Simulation summary

At the r2SCAN with a full core hole level, an O atom (neighbours Ga at 1.90 Å (which has 5 O), In at 2.10 Å (6 O), Zn at 2.11 Å (4 O), Zn at 2.20 Å (4 O); 2.79 Å from the defect) at an O vacancy (charge 0; the missing O was bonded to 1 Ga and 3 Zn; nearest metals Zn at 1.5 Å, Ga at 1.6 Å, Zn at 2.2 Å, Zn at 2.6 Å and Zn at 2.8 Å) in amorphous In-Ga-Zn oxide (In:Ga:Zn = 1:1:4) (1 eV broadening, energy scale calibrated to ZnO's measured peak) (remark: such values missed their lab check; a learned potential made the glass; includes a lasting rearrangement of the glass) shows a leading-edge position of the O K-edge XAS at σ_abs = 0.25 Mb of 532.05 eV, a spectral centroid E_c of the oxygen K-edge absorption in the range 528 to 548 eV of 538.75 eV, an E_peak (O K-edge XAS, peak 1 of 3) of 533.6 eV, an energy position of oxygen K-edge XANES peak 2 of 3 of 540.5 eV and an O K-edge absorption peak energy (3rd of 3 peaks) of 545.7 eV.
According to LAK with a full core hole on r2SCAN geometries, an O atom (neighbours Ga at 1.83 Å (which has 4 O), Ga at 1.89 Å (5 O), Zn at 1.97 Å (5 O)) in amorphous oxide with a metal composition of In:Ga:Zn = 3:1:1 (sample 4, generated by quenching, no defect introduced, smeared by 1 eV, energy axis anchored to the peak position measured for ZnO) (remark: such values missed their lab check; a learned potential made the glass) has a leading-edge position of the O K-edge XAS at σ_abs = 0.25 Mb of 532.82 eV, a spectral centroid E_c of the oxygen K-edge absorption in the range 528 to 548 eV of 538.64 eV, an E_peak (O K-edge XAS, peak 1 of 2) of 536.0 eV and an energy position of oxygen K-edge XANES peak 2 of 2 of 537.6 eV.
At the r2SCAN with a full core hole level, an O atom (neighbours Ga at 1.86 Å (which has 4 O), Ga at 1.86 Å (4 O), In at 2.17 Å (5 O)) in low-density non-crystalline InGaZnO₄ (mass density 5.24 g/cm³) (sample 3, generated by quenching, no defect introduced, smeared by 1 eV, energy axis anchored to the peak position measured for ZnO) (remark: such values missed their lab check; a learned potential made the glass) shows a leading-edge position of the O K-edge XAS at σ_abs = 0.25 Mb of 532.10 eV, a spectral centroid E_c of the oxygen K-edge absorption in the range 528 to 548 eV of 538.51 eV, an E_peak (O K-edge XAS, peak 1 of 3) of 534.2 eV, an energy position of oxygen K-edge XANES peak 2 of 3 of 537.0 eV and an O K-edge absorption peak energy (3rd of 3 peaks) of 541.6 eV.
At the r2SCAN with a full core hole level, an O atom (neighbours Ga at 1.83 Å (which has 4 O), Ga at 1.92 Å (5 O), Ga at 1.93 Å (4 O)) in Ga₂O₃ in the amorphous state (sample 2, generated by quenching, no defect introduced, smeared by 1 eV, energy axis anchored to the peak position measured for ZnO) (remark: such values missed their lab check; a learned potential made the glass) shows a leading-edge position of the O K-edge XAS at σ_abs = 0.25 Mb of 532.83 eV, a spectral centroid E_c of the oxygen K-edge absorption in the range 528 to 548 eV of 539.08 eV, an E_peak (O K-edge XAS, peak 1 of 4) of 534.2 eV, an energy position of oxygen K-edge XANES peak 2 of 4 of 536.9 eV, an O K-edge absorption peak energy (3rd of 4 peaks) of 538.7 eV and an energy of the 4th of 4 peaks in the oxygen K-edge X-ray absorption spectrum of 546.4 eV.
At the r2SCAN with a full core hole level, a random O atom in amorphous ternary oxide containing indium and gallium in a mole ratio of 1 to 1 (pristine) (remark: such values missed their lab check; a learned potential made the glass) shows an onset energy E_onset of the O K absorption edge at 0.25 Mb (average of the 3 sites with a first coordination shell of 3 In, 1 eV broadening, calibrated against the measured ZnO peak) of 531.21 eV, a mean E_onset at the O K edge (5 sites bonded to 3 In + 1 Ga, threshold 0.25 Mb, broadening 1 eV, calibrated to expt. ZnO peak) of 532.08 eV, a mean E_onset at the O K edge (8 sites bonded to 1 In + 2 Ga, threshold 0.25 Mb, broadening 1 eV, calibrated to expt. ZnO peak) of 532.36 eV, a normalized first moment of the O K-edge absorption spectrum over 528–548 eV (1 eV broadening, calibrated to the measured ZnO peak, 32-site average) of 538.53 eV, a spectral centre of mass of the O K-edge absorption (528 to 548 eV, 1 eV smearing, calibrated using the measured peak of ZnO, minimum among 32 sites) of 537.82 eV and an O K-edge absorption centroid (528–548 eV, 1 eV broadening, calibrated to the measured ZnO peak, maximum over 32 sites) of 538.97 eV.
At the LAK with a full core hole on r2SCAN geometries level, an O atom (neighbours Ga at 1.81 Å (which has 4 O), In at 2.01 Å (5 O), Zn at 2.07 Å (4 O)) in amorphous oxide with a metal composition of In:Ga:Zn = 2:2:1 (sample 4, generated by quenching, no defect introduced, smeared by 1 eV, energy axis anchored to the peak position measured for ZnO) (remark: such values missed their lab check; a learned potential made the glass) shows a leading-edge position of the O K-edge XAS at σ_abs = 0.25 Mb of 531.22 eV, a spectral centroid E_c of the oxygen K-edge absorption in the range 528 to 548 eV of 538.47 eV, an E_peak (O K-edge XAS, peak 1 of 2) of 535.2 eV and an energy position of oxygen K-edge XANES peak 2 of 2 of 537.6 eV.
At the r2SCAN with a full core hole level, an O atom (neighbours Zn at 1.88 Å (which has 4 O), Zn at 2.00 Å (5 O), In at 2.13 Å (7 O), Zn at 2.32 Å (5 O)) in amorphous oxide with a metal composition of In:Ga:Zn = 5:1:6 (sample 1, generated by quenching, no defect introduced, smeared by 1 eV, energy axis anchored to the peak position measured for ZnO) (remark: such values missed their lab check; a learned potential made the glass) shows a leading-edge position of the O K-edge XAS at σ_abs = 0.25 Mb of 531.65 eV, a spectral centroid E_c of the oxygen K-edge absorption in the range 528 to 548 eV of 538.56 eV, an E_peak (O K-edge XAS, peak 1 of 3) of 533.6 eV, an energy position of oxygen K-edge XANES peak 2 of 3 of 539.2 eV and an O K-edge absorption peak energy (3rd of 3 peaks) of 541.9 eV.
According to r2SCAN with a full core hole, the mean spectrum of 8 random O atoms in amorphous oxide with a metal composition of In:Ga:Zn = 10:1:1 (sample 2, generated by quenching, no defect introduced, smeared by 1 eV, energy axis anchored to the peak position measured for ZnO) (remark: such values missed their lab check; a learned potential made the glass) has a leading-edge position of the O K-edge XAS at σ_abs = 0.25 Mb of 531.45 eV, a spectral centroid E_c of the oxygen K-edge absorption in the range 528 to 548 eV of 538.20 eV, an E_peak (O K-edge XAS, peak 1 of 2) of 533.6 eV and an energy position of oxygen K-edge XANES peak 2 of 2 of 538.0 eV.
At the LAK with a full core hole on r2SCAN geometries level, an O atom (neighbours Zn at 2.03 Å (which has 4 O), In at 2.09 Å (5 O), In at 2.19 Å (6 O), In at 2.27 Å (6 O)) in amorphous ternary oxide containing indium and zinc in a mole ratio of 1 to 1 (sample 1, generated by quenching, no defect introduced, smeared by 1 eV, energy axis anchored to the peak position measured for ZnO) (remark: such values missed their lab check; a learned potential made the glass) shows a leading-edge position of the O K-edge XAS at σ_abs = 0.25 Mb of 531.60 eV, a spectral centroid E_c of the oxygen K-edge absorption in the range 528 to 548 eV of 538.19 eV, an E_peak (O K-edge XAS, peak 1 of 3) of 533.7 eV, an energy position of oxygen K-edge XANES peak 2 of 3 of 536.1 eV and an O K-edge absorption peak energy (3rd of 3 peaks) of 538.6 eV.
According to LAK with a full core hole on r2SCAN geometries, an O atom (neighbours In at 2.12 Å (which has 4 O), In at 2.14 Å (5 O), In at 2.17 Å (6 O)) in amorphous In2O3 (defect-free, quenched sample 3, 1 eV broadening, energy scale calibrated to ZnO's measured peak) (remark: such values missed their lab check; a learned potential made the glass) has a leading-edge position of the O K-edge XAS at σ_abs = 0.25 Mb of 531.10 eV, a spectral centroid E_c of the oxygen K-edge absorption in the range 528 to 548 eV of 538.02 eV, an E_peak (O K-edge XAS, peak 1 of 4) of 533.1 eV, an energy position of oxygen K-edge XANES peak 2 of 4 of 536.7 eV, an O K-edge absorption peak energy (3rd of 4 peaks) of 538.7 eV and an energy of the 4th of 4 peaks in the oxygen K-edge X-ray absorption spectrum of 546.4 eV.
At the r2SCAN with half a core hole level, an O atom (neighbours Ga at 1.85 Å (which has 4 O), Zn at 1.89 Å (4 O), Zn at 1.94 Å (4 O)) in amorphous oxide with a metal composition of In:Ga:Zn = 1:3:6 (sample 3, generated by quenching, no defect introduced, smeared by 1 eV, energy axis anchored to the peak position measured for ZnO) (remark: such values missed their lab check; a learned potential made the glass) shows a leading-edge position of the O K-edge XAS at σ_abs = 0.25 Mb of 532.06 eV, a spectral centroid E_c of the oxygen K-edge absorption in the range 528 to 548 eV of 539.17 eV, an E_peak (O K-edge XAS, peak 1 of 3) of 535.9 eV, an energy position of oxygen K-edge XANES peak 2 of 3 of 538.1 eV and an O K-edge absorption peak energy (3rd of 3 peaks) of 547.0 eV.
According to r2SCAN with a full core hole, an O atom (neighbours In at 2.10 Å (which has 6 O), In at 2.11 Å (5 O), Zn at 2.14 Å (4 O), In at 2.18 Å (4 O); 2.7 Å from the defect) at an O vacancy (charge 0; the missing O was bonded to 3 In and 1 Zn; nearest metals Zn at 1.9 Å, In at 2.0 Å, In at 2.1 Å, In at 2.3 Å and In at 3.7 Å) in amorphous oxide with a metal composition of In:Ga:Zn = 4:1:1 (1 eV broadening, energies calibrated against the measured ZnO peak) (remark: such values missed their lab check; a learned potential made the glass; it may ionize in a larger cell) has a leading-edge position of the O K-edge XAS at σ_abs = 0.25 Mb of 530.68 eV, a spectral centroid E_c of the oxygen K-edge absorption in the range 528 to 548 eV of 538.25 eV, an E_peak (O K-edge XAS, peak 1 of 4) of 533.0 eV, an energy position of oxygen K-edge XANES peak 2 of 4 of 537.9 eV, an O K-edge absorption peak energy (3rd of 4 peaks) of 540.2 eV and an energy of the 4th of 4 peaks in the oxygen K-edge X-ray absorption spectrum of 543.4 eV.
At the LAK with a full core hole on r2SCAN geometries level, an O atom (neighbours In at 2.09 Å (which has 6 O), In at 2.13 Å (5 O), In at 2.13 Å (5 O)) in amorphous In-Ga oxide (In:Ga = 3:1) (defect-free, quenched sample 1, rearranged to a lower form, 1 eV broadening, energy scale calibrated to ZnO's measured peak) (remark: such values missed their lab check; a learned potential made the glass) shows a leading-edge position of the O K-edge XAS at σ_abs = 0.25 Mb of 531.09 eV, a spectral centroid E_c of the oxygen K-edge absorption in the range 528 to 548 eV of 538.11 eV, an E_peak (O K-edge XAS, peak 1 of 3) of 533.0 eV, an energy position of oxygen K-edge XANES peak 2 of 3 of 538.4 eV and an O K-edge absorption peak energy (3rd of 3 peaks) of 542.2 eV.
At the r2SCAN with a full core hole level, an O atom (of a hydroxyl; neighbours Ga at 1.94 Å (which has 4 O), Zn at 2.05 Å (4 O), Zn at 2.21 Å (5 O); H at 0.998 Å; 1.0 Å from the defect) at interstitial H (charge +1; as a hydroxyl; nearest metals Ga at 2.4 Å, Zn at 2.5 Å, Zn at 2.6 Å, Zn at 2.8 Å and Ga at 2.9 Å) in amorphous oxide with a metal composition of In:Ga:Zn = 1:1:2 (1 eV broadening, energies calibrated against the measured ZnO peak) (remark: such values missed their lab check; a learned potential made the glass) shows a leading-edge position of the O K-edge XAS at σ_abs = 0.25 Mb of 534.18 eV, a spectral centroid E_c of the oxygen K-edge absorption in the range 528 to 548 eV of 539.43 eV, an E_peak (O K-edge XAS, peak 1 of 2) of 538.6 eV and an energy position of oxygen K-edge XANES peak 2 of 2 of 546.4 eV.
According to r2SCAN with a full core hole, an O atom (neighbours Ga at 1.91 Å (which has 4 O), In at 2.14 Å (5 O), In at 2.14 Å (5 O); 2.58 Å from the defect) at an O vacancy (charge +2; the missing O was bonded to 3 In; nearest metals In at 2.1 Å, In at 2.2 Å, In at 2.6 Å, In at 2.7 Å and Zn at 3.6 Å) in amorphous In-Ga-Zn oxide (In:Ga:Zn = 3:1:2) (1 eV broadening, energy scale calibrated to ZnO's measured peak) (remark: such values missed their lab check; a learned potential made the glass) has a leading-edge position of the O K-edge XAS at σ_abs = 0.25 Mb of 531.90 eV, a spectral centroid E_c of the oxygen K-edge absorption in the range 528 to 548 eV of 538.26 eV, an E_peak (O K-edge XAS, peak 1 of 3) of 533.7 eV, an energy position of oxygen K-edge XANES peak 2 of 3 of 536.6 eV and an O K-edge absorption peak energy (3rd of 3 peaks) of 541.6 eV.
According to LAK with a full core hole on r2SCAN geometries, an O atom (neighbours Ga at 1.89 Å (which has 4 O), Ga at 2.08 Å (5 O), Zn at 2.09 Å (4 O), Zn at 2.12 Å (5 O)) in amorphous oxide with a metal composition of In:Ga:Zn = 1:3:2 (sample 3, generated by quenching, no defect introduced, smeared by 1 eV, energy axis anchored to the peak position measured for ZnO) (remark: such values missed their lab check; a learned potential made the glass) has a leading-edge position of the O K-edge XAS at σ_abs = 0.25 Mb of 532.26 eV, a spectral centroid E_c of the oxygen K-edge absorption in the range 528 to 548 eV of 538.35 eV, an E_peak (O K-edge XAS, peak 1 of 3) of 534.8 eV, an energy position of oxygen K-edge XANES peak 2 of 3 of 536.3 eV and an O K-edge absorption peak energy (3rd of 3 peaks) of 542.0 eV.